## Sn₃SiGe₄ [P4̄3m]
PW91 results
remark: doubtful: it includes the strain energy of another functional's geometry
enthalpy of mixing ΔH_mix from the F4̄3m end members SnGe and SiGe: 31.51 meV per atom